* RuAl in Pm-3m, No. 221, suspended (110)-oriented film, 0.63 nm in thickness,, thickness: 3 atomic layers, adsorbate: H (ordered, top side only), coverage: 7.9 atoms/nm²: r2SCAN meta-GGA (remark: magnetic here, unlike the bulk, perhaps spuriously) vertical distance of hydrogen above the slab's uppermost atom 0.98 Å, smallest H adatom–Ru nearest-neighbour separation 1.82 Å, smallest H adatom–Al nearest-neighbour separation 2.05 Å